{"formula": "C21H17N", "sg": "P-1", "xc": "r2SCAN+rVV10", "m_e* [m0]": 8.00}
{"formula": "rhombohedral Sc2Mg2Ag3", "sg": "R-3m", "xc": "r2SCAN meta-GGA", "spectral width of the indefinite-permittivity range [eV]": 0.00, "avg. Im ε_inter for λ from 800 to 2500 nm": 43}
{"formula": "hexagonal Nb4AgGaC2", "sg": "P-6m2", "xc": "r2SCAN meta-GGA", "interband contribution to ε_2 at 0.5 eV": 60, "interband contribution to ε_2 at 0.75 eV": 54, "interband contribution to ε_2 at 1 eV": 44, "interband contribution to ε_2 at 1.25 eV": 34, "interband contribution to ε_2 at 1.5 eV": 24, "interband contribution to ε_2 at 2 eV": 16}
{"formula": "TiNbCr", "sg": "Imma", "xc": "r2SCAN meta-GGA", "Ti 3d partial density of states at the Fermi level per eV per Ti atom": 1.21, "Nb 4d partial density of states at the Fermi level per eV per Nb atom": 0.59, "Cr 3d partial density of states at the Fermi level per eV per Cr atom": 0.76}